We ran GGA-PBEsol on AgCu2PS4 (I-42m) (remark: doubtful) and found that its average high-frequency dielectric constant is 9.787 and its static refractive index n(0) averaged over directions is 3.128.

When MgPt2Al (P4/mmm) is calculated with r²SCAN, the volume per atom is 14.7 Å^3/atom.

When rhombohedral ScTiP2 (R-3m) (at 5 GPa) is calculated with r²SCAN, the wavenumber of the lowest-lying optical phonon at the Brillouin zone centre (negative if imaginary) is 213.1 cm-1.

When rhombohedral ScYS3 (R3c) is calculated with GGA-PBEsol, the Debye temperature from elastic constants is 342.9 K.

When cubic Ru4NiPt3P4 (P-43m) is calculated with SevenNet-0 (machine-learned potential), the Hill-averaged shear modulus GH is 48.32 GPa, the VRH-averaged elastic modulus E is 136.1 GPa, the C11 is 328.2 GPa, the C12 is 207.7 GPa, the C44 is 41.67 GPa and the Poisson's ratio (Voigt–Reuss–Hill average) is 0.408.

We ran r²SCAN on Y3ZnIn2Al3 (P-62m) and found that its phonon-limited basal-plane resistivity at 300 K is 29.33 μΩ·cm, its phonon-induced electrical resistivity in the c direction at 300 K is 42.51 μΩ·cm, its electron-phonon coupling constant λ is 0.363 and its mean free path le of conduction electrons at 300 K is 6.737 nm.

We ran r²SCAN on MgZn3Se4 (P-43m) and found that its volume per atom is 23.6 Å^3/atom.

When monoclinic ZrV2Mo3 (P2/m) is calculated with LDA, the mean density of states in a window of roughly ±0.4 eV centred on EF is 1.040 states/eV per atom.

When trigonal SrMgCu2Ag2 (P-3m1) (with the lattice vectors of SrMgCu2Zn2) is calculated with GGA-PBEsol, the mean density of states in a window of roughly ±0.2 eV centred on EF is 0.366 states/eV per atom.

When cubic TiC (under uniaxial strain of -1% in the [111] direction) is calculated with MEAM (force field) (remark: without LO-TO splitting), the maximum zone-center phonon frequency (no LO-TO splitting) is 695 cm-1.

We ran MS-B86bl on BaMnCoP2 (I-4m2) and found that its mean density of states in a window of roughly ±0.2 eV centred on EF is 0.544 states/eV per atom.

We ran PBEsol+D3 on monoclinic CaMg2Ga2N4 (Cm) and found that its volume per atom is 12.4 Å^3/atom.